First-principles data

Formula  Symmetry  System  Method  Remark  Result
orthorhombic Cu3Ge  -  +1.5% biaxial strain in the (001) plane  r²SCAN+SOC  -  density of states within about 0.2 eV of the Fermi energy 0.254 states/eV per atom; avg. in-plane stress (+ = tension) 2.619 GPa
BaBeAsH  P3m1  -  HLE16  -  electron band mass 0.83 mₑ
La4ZnIn  P4/mmm  -  r²SCAN  -  density of states within about 0.2 eV of the Fermi energy 1.276 states/eV per atom; intraband plasma frequency ωp (isotropic average) 3.997 eV; Drude plasma frequency for light polarized in the basal plane 4.503 eV; Drude ħω_p (c-axis component) 2.715 eV; orientationally averaged ρλ figure of merit 12.34 10⁻¹⁶ Ω m²; in-plane ρλ product 10.11 10⁻¹⁶ Ω m²
ScSe  P6_3mc  -  GGA-PBEsol  -  in-plane ρλ product 12.07 10⁻¹⁶ Ω m²; ΔE (vs. P63/mmc phase) 523.0 meV/atom
Rb2SBr4  I4/mmm  -  optB88-vdW  -  average volume per atom 36.3 Å^3/atom
Hg3Zn3Se5Te  P3m1  -  r²SCAN+rVV10  -  average volume per atom 26.6 Å^3/atom
ZnHg3S2Te2  R3m  -  DFT-LDA  -  formation enthalpy -0.23 eV per atom
CoPt2NiSi2  R3m  +0.75% biaxial strain in the (0001) plane  r²SCAN  -  calculated band gap 0.00 eV
Ag2Al2S3O  Pc  -  MACE-MPA-0 (machine-learned potential)  -  average volume per atom 20.9 Å^3/atom
SrLiSb  P-6m2  -  r²SCAN  -  electron band mass 0.61 mₑ
Cs2AcLaS3O  Pm  -  PBEsol0  -  calculated smallest direct gap 4.057 eV
ScInW2O8  P-3m1  at 2 GPa  r²SCAN  without LO-TO splitting  highest phonon wavenumber at q = 0 (without LO–TO splitting) 1026 1/cm